Within DD-PBE0 + transition-state theory with r²SCAN prefactors, interstitial oxygen in amorphous indium gallium zinc oxide (In:Ga:Zn = 3:1:2) (site-averaged) (remark: a learned potential made the glass; not checked against measurements; it may sooner change its charge at some sites; a lower hop is often missed; leaves out hops that are too fast for the theory, which lowers the mean) is found to have a log₁₀ of the minimum-barrier hop rate (per s) of the spare O²⁻ ion, charge -2, at 100 °C of 3.3, a log₁₀ of the minimum-barrier hop rate (per s) of the spare O²⁻ ion, charge -2, at 250 °C of 6.1 and a log₁₀ of the minimum-barrier hop rate (per s) of the spare O²⁻ ion, charge -2, at 400 °C of 7.6.